Computed values

Calculations on a phosphorus-for-sulfur substitution (next to 2 Cr and 1 Sb) in chromium antimony trisulfide [Pnma] (1 in 24) with DFT (PBEsol) yield a net spin moment of the cell of 23 μB and a largest spin moment on one atom of 2.683 μB.
Calculations on a cadmium-for-titanium substitution in MnTiVSe₄ [P1] (1 in 4) with SCAN+rVV10 yield a net spin moment of the cell of 0.002 μB and a largest spin moment on one atom of 4.373 μB.
Calculations on a neutral Al vacancy (next to 1 As and 3 P) in InAl3P3As [C2] (48-atom cell) with AK13 yield a net spin moment of the cell of 1 μB and a largest spin moment on one atom of 0.157 μB.
With N12, we obtain for a tungsten-for-aluminum substitution (next to 1 N) in Al₆C₃N₂ [R3̄m] (1 in 24) (remark: doubtful) a net spin moment of the cell of 0.307 μB and a largest spin moment on one atom of 0.058 μB.